Computed values

* gaseous Co(iPr-amd)2, iPr-amd: N,N'-diisopropylacetamidinate: ωB97M-V//PBE0-D3(BJ) ground-state spin multiplicity (2S+1) 4
* gaseous RhO(OH)⁻, anion of: hydroxooxorhodium: ωB97M-V//ωB97X-D3(BJ) multiplicity of the electronic ground state 4
* gaseous RuO2H2⁻, anion of: dihydridodioxoruthenium: ωB97M-V//ωB97X-D3(BJ) multiplicity of the electronic ground state 2
* gaseous V(NMe2)2⁺, cation of: bis(dimethylamido)vanadium: ωB97M-V//ωB97X-D3(BJ) multiplicity of the electronic ground state 3
* gaseous Y(OMe)2⁻, anion of: dimethoxoyttrium: ωB97M-V//ωB97X-D3(BJ) multiplicity of the electronic ground state 1
* gaseous Ta(NtBu)(NEtMe)2⁻, anion of: (tert-butylimido)bis(ethylmethylamido)tantalum: ωB97M-V//ωB97X-D3(BJ) multiplicity of the electronic ground state 1
* gaseous Mo(SiClF2)Cl4: ωB97M-V//ωB97X-D3(BJ) ground-state spin multiplicity (2S+1) 2
* gaseous WF3Cl, name: chlorotrifluorotungsten: ωB97M-V//ωB97X-D3(BJ) (remark: a ground state's spin is unsure) multiplicity of the electronic ground state 1
* gaseous FeBr(CO)4⁻, anion of: bromotetracarbonyliron: ωB97M-V//ωB97X-D3(BJ) multiplicity of the electronic ground state 1
* gaseous FNO, name: nitrosyl fluoride: ωB97M-V//ωB97X-D3(BJ) multiplicity of the electronic ground state 1
* gaseous [V(nPr)4]2: ωB97M-V//PBE0-D3(BJ) (remark: spin-contaminated; a ground state's spin is unsure) ground-state spin multiplicity (2S+1) 1
* gaseous SiMeCl, name: chloro(methyl)silicon: ωB97M-V//ωB97X-D3(BJ) multiplicity of the electronic ground state 1